First-principles data

We ran a mean-field microkinetic model on RPBE//rev-vdW-DF2 (worse than guessing on published processes) on ruthenium thermal ALD on Ru(0001), metal precursor dicarbonyl(cyclopentadienyl)(ethyl)ruthenium(II), co-reactant H2 (doses: 10 Pa for 2 s then 100 Pa for 10 s, with 5 s purges) (remark: this model missed its lab check; the model has no sink for the precursor's carbon, so any that stays limits growth; no growth of Ru, with solid C favoured; that may be false, as this functional puts deposition too far uphill) and found that its net Ru growth per cycle (300 °C) is 0.061 atoms/nm² and its net Ru growth per cycle (400 °C) is 0.052 atoms/nm².